harmonic transition-state theory on r2SCAN+rVV10//rev-vdW-DF2 run on reaction Si2H6* → 2 SiH3* on Ni/Si-terminated NiSi(111) precovered with 2.6 Si per nm², 1.16 nm² of surface per periodic cell (remark: the same calculation in rev-vdW-DF2 missed its lab check on clean surfaces' barriers) finished: log10(k1/s⁻¹), forward step, T = 200 °C = 4.1, log10(k1/s⁻¹), forward step, T = 300 °C = 5.2, log10(k1/s⁻¹), forward step, T = 400 °C = 5.9, log10 of the reverse reaction rate per site in s⁻¹ at unit coverages and 300 °C = -4.5, log10 of the reactive sticking probability at 300 °C = -6.9
harmonic transition-state theory on r2SCAN+rVV10//rev-vdW-DF2 run on *CH3C(CH)(CH3)NH2 + *O → *CH3C(C)(CH3)NH2 + *OH on Ru(0001) (remark: the same calculation in rev-vdW-DF2 missed its lab check on barriers) finished: log10 of the forward rate constant in s⁻¹ at 200 °C, per site at unit coverages = -1.5, log10 of the forward rate constant in s⁻¹ at 300 °C, per site at unit coverages = 1.1, log10 of the forward rate constant in s⁻¹ at 400 °C, per site at unit coverages = 2.9, log10 of the reverse reaction rate per site in s⁻¹ at unit coverages and 300 °C = 2.4
harmonic transition-state theory on r2SCAN+rVV10//rev-vdW-DF2 run on the reaction SiN(CH3)2* → N(CH3)2* + Si* on Mo(321) (remark: the same calculation in rev-vdW-DF2 missed its lab check on barriers) finished: log10(k1/s⁻¹), forward step, T = 200 °C = 7.5, log10(k1/s⁻¹), forward step, T = 300 °C = 8.5, log10(k1/s⁻¹), forward step, T = 400 °C = 9.2, log10 of the reverse reaction rate per site in s⁻¹ at unit coverages and 300 °C = 0.5
harmonic transition-state theory on RPBE//rev-vdW-DF2 run on the reaction cyclo[CCCH2CH2CCHCH2CH2]* → cyclo[CCCH2CH2CCCH2CH2]* + H* on Ir(211) (remark: a much lower path may exist) finished: log10(k1/s⁻¹), forward step, T = 200 °C = 0.0, log10(k1/s⁻¹), forward step, T = 300 °C = 2.5, log10(k1/s⁻¹), forward step, T = 400 °C = 4.2, log10 of the reverse reaction rate per site in s⁻¹ at unit coverages and 300 °C = 6.7
harmonic transition-state theory on optB88-vdW//rev-vdW-DF2 run on surface reaction Ta(NH)F3(ads) + H(ads) → Ta(NH)F2(ads) + HF(ads) on N-terminated ε-TaN(10-11) (remark: the same calculation in rev-vdW-DF2 missed its lab check on barriers; only an estimate, as no saddle converged; a reactant or product has no intact minimum) finished: log10 of the forward rate constant in s⁻¹ at 200 °C, per site at unit coverages = -17.0, log10 of the forward rate constant in s⁻¹ at 300 °C, per site at unit coverages = -11.6, log10 of the forward rate constant in s⁻¹ at 400 °C, per site at unit coverages = -7.8
harmonic transition-state theory on optB88-vdW//rev-vdW-DF2 run on reaction CuCl* + Zn* → ZnCl* + Cu* on Cu(111) (remark: the same calculation in rev-vdW-DF2 missed its lab check on barriers; the saddle is only one stage's, and another may be higher; a lower minimum lies just before the saddle; DFT didn't follow the whole path) finished: log10 of the forward rate constant in s⁻¹ at 200 °C, per site at unit coverages = 13.0, log10 of the forward rate constant in s⁻¹ at 300 °C, per site at unit coverages = 13.0, log10 of the forward rate constant in s⁻¹ at 400 °C, per site at unit coverages = 12.9
harmonic transition-state theory on r2SCAN+rVV10//rev-vdW-DF2 run on the reaction AlHCl* → AlH* + Cl* on Rh(111) (remark: the same calculation in rev-vdW-DF2 missed its lab check on barriers; a bond is so stretched that an adsorbate may be little more than its pieces; the barrier may be far too high, as the path may not begin at the reactant's lowest pose; the slab's lower magnetic state isn't used) finished: log10(k1/s⁻¹), forward step, T = 200 °C = 1.4, log10(k1/s⁻¹), forward step, T = 300 °C = 3.3, log10(k1/s⁻¹), forward step, T = 400 °C = 4.6
harmonic transition-state theory on optB88-vdW//rev-vdW-DF2 run on dissociation of adsorbed Al(C2H5)3 into adsorbed Al(C2H5)2 and C2H5 on the Al-terminated RuAl(100) surface (remark: the same calculation in rev-vdW-DF2 missed its lab check on barriers) finished: log10(k1/s⁻¹), forward step, T = 200 °C = 5.9, log10(k1/s⁻¹), forward step, T = 300 °C = 7.2, log10(k1/s⁻¹), forward step, T = 400 °C = 8.2, log10 of the reverse reaction rate per site in s⁻¹ at unit coverages and 300 °C = 8.1, log10 of the reactive sticking probability at 300 °C = 0.0
harmonic transition-state theory on r2SCAN+rVV10//rev-vdW-DF2 run on the reaction CH2OH* → CH2* + OH* on Si-terminated tetragonal MoSi2(112) (remark: the same calculation in rev-vdW-DF2 missed its lab check on barriers) finished: log10(k1/s⁻¹), forward step, T = 200 °C = 2.9, log10(k1/s⁻¹), forward step, T = 300 °C = 4.5, log10(k1/s⁻¹), forward step, T = 400 °C = 5.6, log10 of the reverse reaction rate per site in s⁻¹ at unit coverages and 300 °C = -9.1
harmonic transition-state theory on optB88-vdW//rev-vdW-DF2 run on the reaction C2H5* → C2H4* + H* on Al-terminated θ-CuAl2(001) precovered with 10.9 O per nm², 1.46 nm² cell (remark: the same calculation in rev-vdW-DF2 missed its lab check on clean surfaces' barriers; the surface itself rearranges; an adsorbed state may be short-lived; the layer has a lower arrangement that the search missed; may include a further rebuilding of the surface) finished: log10(k1/s⁻¹), forward step, T = 200 °C = -0.6, log10(k1/s⁻¹), forward step, T = 300 °C = 1.8, log10(k1/s⁻¹), forward step, T = 400 °C = 3.4
harmonic transition-state theory on rev-vdW-DF2 run on dissociation of adsorbed CHC(C)CHCHC into adsorbed CHCHC and CHCC on the Si-terminated NiSi2(111) surface (remark: this method missed its lab check on barriers; the surface itself rearranges) finished: log10(k1/s⁻¹), forward step, T = 200 °C = 2.7, log10(k1/s⁻¹), forward step, T = 300 °C = 4.5, log10(k1/s⁻¹), forward step, T = 400 °C = 5.8, log10 of the reverse reaction rate per site in s⁻¹ at unit coverages and 300 °C = 8.6
harmonic transition-state theory on RPBE//rev-vdW-DF2 run on dissociation of SiCl3OC(CH3)(CHC(CH3)(O))* into acac* and SiCl3* on Si-terminated PtSi(011) (b < a < c setting), acac: acetylacetonate (remark: a lower, chelated state may have been missed; only an estimate, as no saddle converged) finished: log10(k1/s⁻¹), forward step, T = 200 °C = -2.1, log10(k1/s⁻¹), forward step, T = 300 °C = 0.6, log10(k1/s⁻¹), forward step, T = 400 °C = 2.4
harmonic transition-state theory on RPBE//rev-vdW-DF2 run on the reaction Al(EtCp)I2* → AlI2* + (EtCp)* on Al/Ir-terminated IrAl(110) (remark: the barrier may be too low, as DFT didn't follow the whole path; the barrier may be far too high, as the path may not begin at the reactant's lowest pose) finished: log10(k1/s⁻¹), forward step, T = 200 °C = 0.9, log10(k1/s⁻¹), forward step, T = 300 °C = 3.0, log10(k1/s⁻¹), forward step, T = 400 °C = 4.5, log10 of the reverse reaction rate per site in s⁻¹ at unit coverages and 300 °C = 1.4, log10 of the reactive sticking probability at 300 °C = -3.5
harmonic transition-state theory on rev-vdW-DF2 run on surface reaction COH_ads → OH_ads + C_ads at the Si-terminated (10-12) surface of TaSi2 (remark: this method missed its lab check on barriers) finished: log10(k1/s⁻¹), forward step, T = 200 °C = 5.8, log10(k1/s⁻¹), forward step, T = 300 °C = 7.0, log10(k1/s⁻¹), forward step, T = 400 °C = 7.8
harmonic transition-state theory on RPBE//rev-vdW-DF2 run on the reaction TiCpNCl2* + H* → TiCpNCl* + HCl* on N/Ti-terminated TiN(100) (remark: a lower minimum lies just before the saddle; probably too high; only an estimate, as no saddle converged; a reactant or product has no intact minimum) finished: log10 of the forward rate constant in s⁻¹ at 200 °C, per site at unit coverages = -4.7, log10 of the forward rate constant in s⁻¹ at 300 °C, per site at unit coverages = -1.2, log10 of the forward rate constant in s⁻¹ at 400 °C, per site at unit coverages = 1.3
harmonic transition-state theory on r2SCAN+rVV10//rev-vdW-DF2 run on surface reaction Co(CH3NC(CH3)NCH2)(ads) → Co(ads) + CH3NC(CH3)NCH2(ads) on CoAl(110), Al/Co-terminated (remark: the same calculation in rev-vdW-DF2 missed its lab check on barriers; the energy of spin polarization is rev-vdW-DF2's; the program warned about an electronic state; may be too high, as its change with spin is borrowed; the slab's lower magnetic state isn't used) finished: log10(k1/s⁻¹), forward step, T = 200 °C = 1.5, log10(k1/s⁻¹), forward step, T = 300 °C = 3.5, log10(k1/s⁻¹), forward step, T = 400 °C = 4.8, log10 of the reverse reaction rate per site in s⁻¹ at unit coverages and 300 °C = 7.0
harmonic transition-state theory on rev-vdW-DF2 run on BO* → B* + O* on Si-terminated TiSi2(111) in the C54 structure (remark: this method missed its lab check on barriers; the surface itself rearranges) finished: log10(k1/s⁻¹), forward step, T = 200 °C = 1.5, log10(k1/s⁻¹), forward step, T = 300 °C = 3.2, log10(k1/s⁻¹), forward step, T = 400 °C = 4.4, log10 of the reverse reaction rate per site in s⁻¹ at unit coverages and 300 °C = 1.4
harmonic transition-state theory on RPBE//rev-vdW-DF2 run on cleavage of hydrogen from surface-bound SiHCl2, with SiCl2 and H both staying adsorbed, on tetragonal WSi2(112) terminated by silicon finished: log10(k1/s⁻¹), forward step, T = 200 °C = 6.0, log10(k1/s⁻¹), forward step, T = 300 °C = 7.1, log10(k1/s⁻¹), forward step, T = 400 °C = 7.8, log10 of the reverse reaction rate per site in s⁻¹ at unit coverages and 300 °C = 6.1
harmonic transition-state theory on rev-vdW-DF2 run on splitting of CH3NH* into CH3* and NH* on the scandium/silicon-terminated (010) face of ScSi (c the shortest axis, b the longest) (remark: this method missed its lab check on barriers) finished: log10(k1/s⁻¹), forward step, T = 200 °C = -4.6, log10(k1/s⁻¹), forward step, T = 300 °C = -1.4, log10(k1/s⁻¹), forward step, T = 400 °C = 0.8
harmonic transition-state theory on rev-vdW-DF2 run on formation of RuCl3* and SiCl4* from RuCl4* and SiCl3* on the Ru/Si-terminated (110) facet of CsCl-structured RuSi (remark: this method missed its lab check on barriers; the barrier may be too low, as DFT didn't follow the whole path; only an estimate, as no saddle converged) finished: log10 of the forward rate constant in s⁻¹ at 200 °C, per site at unit coverages = -0.8, log10 of the forward rate constant in s⁻¹ at 300 °C, per site at unit coverages = 1.6, log10 of the forward rate constant in s⁻¹ at 400 °C, per site at unit coverages = 3.3, log10 of the reverse reaction rate per site in s⁻¹ at unit coverages and 300 °C = 10.7
harmonic transition-state theory on RPBE//rev-vdW-DF2 run on *CH3 + *O → *CH2 + *OH on W(110) finished: log10 of the forward rate constant in s⁻¹ at 200 °C, per site at unit coverages = -1.3, log10 of the forward rate constant in s⁻¹ at 300 °C, per site at unit coverages = 1.2, log10 of the forward rate constant in s⁻¹ at 400 °C, per site at unit coverages = 3.0, log10 of the reverse reaction rate per site in s⁻¹ at unit coverages and 300 °C = 8.8
harmonic transition-state theory on optB88-vdW//rev-vdW-DF2 run on the reaction CHCCH* → CHCC* + H* on Co/Si-terminated CoSi2(110) (remark: the same calculation in rev-vdW-DF2 missed its lab check on barriers) finished: log10(k1/s⁻¹), forward step, T = 200 °C = 5.5, log10(k1/s⁻¹), forward step, T = 300 °C = 6.9, log10(k1/s⁻¹), forward step, T = 400 °C = 7.9, log10 of the reverse reaction rate per site in s⁻¹ at unit coverages and 300 °C = 7.3